Calculations on a 3-layer stack of BN in Ab Bc Ab stacking (stacking listed bottom to top, anions in uppercase, under an out-of-plane electric field D/ε0, positive pointing up, fixed atomic positions) with rev-vdW-DF2 (remark: not checked against measurements) yield an electronic contribution to the vertical polarizability per unit area over ε_0 (field derivative of the potential step) of 6.28 Å. Calculations on an H-stacked WS₂-on-MoS₂ bilayer in AbA BaB registry (registry given from bottom to top, anions as capital letters, strained to the same lattice parameter, out-of-plane external E-field D/ε0, upward taken as positive, nuclei clamped) with r²SCAN+rVV10 (remark: not checked against measurements) yield an electronic contribution to the vertical polarizability per unit area over ε_0 (field derivative of the potential step) of 10.20 Å. With r²SCAN+rVV10, we obtain for a Janus MoSSe homobilayer with atomic sequence Se-Mo-S-S-Mo-Se and stacking sequence AbA BcB from bottom to top (stacking listed bottom to top, anions in uppercase, under an out-of-plane electric field D/ε0, positive pointing up, fixed atomic positions) (remark: not checked against measurements) an electronic contribution to the vertical polarizability per unit area over ε_0 (field derivative of the potential step) of 10.70 Å. With HSE06 on r²SCAN+rVV10 geometries, we obtain for 3L MoSe₂ (AbA-BcB-CaC) (stacking listed bottom to top, anions in uppercase, under an out-of-plane electric field D/ε0, positive pointing up, fixed atomic positions) (remark: not checked against measurements) an electronic contribution to the vertical polarizability per unit area over ε_0 (field derivative of the potential step) of 16.59 Å. With rev-vdW-DF2, we obtain for a 4-layer stack of WSe2 in AbA BcB AbA BcB stacking (sites lettered from the bottom, anions in capitals, in an applied vertical field D/ε0, positive upward, atoms held fixed) (remark: not checked against measurements) an electronic contribution to the vertical polarizability per unit area over ε_0 (field derivative of the potential step) of 22.69 Å. Calculations on an AbA BcB CaC AbA homostructure of 4 MoS₂ monolayers (stacking listed bottom to top, anions in uppercase, under an out-of-plane electric field D/ε0, positive pointing up, fixed atomic positions) with rev-vdW-DF2 (remark: not checked against measurements) yield an electronic contribution to the vertical polarizability per unit area over ε_0 (field derivative of the potential step) of 20.95 Å. Calculations on 3R-stacked bilayer WS₂ (AbA BcB) (stacking listed bottom to top, anions in uppercase, under an out-of-plane electric field D/ε0, positive pointing up, fixed atomic positions) with LDA (remark: not checked against measurements) yield an electronic contribution to the vertical polarizability per unit area over ε_0 (field derivative of the potential step) of 10.33 Å. Calculations on a parallel bilayer of MoSe2 on WSe2 in AbA BcB stacking (sites lettered from the bottom, anions in capitals, strained to a common lattice, in an applied vertical field D/ε0, positive upward, atoms held fixed) with HSE06 on r²SCAN+rVV10 geometries (remark: not checked against measurements) yield an electronic contribution to the vertical polarizability per unit area over ε_0 (field derivative of the potential step) of 11.02 Å.